Compound, Space group, Case, Method, E_form [eV per atom]
orthorhombic Sr2PtHg, "Amm2, #38", -, r²SCAN+rVV10, -0.70
NbWCo2, P-3, -, r2SCAN, -0.01
tetragonal PdPtZn2, "I4/mmm, #139", -, r2SCAN, -0.61
Cu7Sn, Pmmn, no spin, r2SCAN, 0.02
cubic MoReO6, "Pn-3, #201", -, r²SCAN+U, -1.86
orthorhombic Ni3Ga2As, "Pnma, #62", -, PBEsol, -0.38
orthorhombic LiB2C5N, "Pnma, #62", -, SCAN, -0.38
cubic Co2ZrGe, "Fm-3m, #225", -, r2SCAN, -0.42
tetragonal MnNb15O11, "P4/mmm, #123", -, r2SCAN, -1.74
tetragonal VCrH4, "P4/mmm, #123", -, r2SCAN, -0.16
triclinic Na8GeO3N2, "P1, #1", -, r2SCAN, -0.91
tetragonal CoO2, "I-42d, #122", -, r²SCAN+U, -0.64
tetragonal PbIn2Te4, "P4/nbm, #125", -, r²SCAN+rVV10, -0.41
Cu3VO6, Cmc21, -, r²SCAN+U, -1.23
triclinic CaSiAs2S6, "P1, #1", -, r2SCAN, -0.78
Rb2PdCr2Te4, Pm, -, r²SCAN+rVV10, -0.66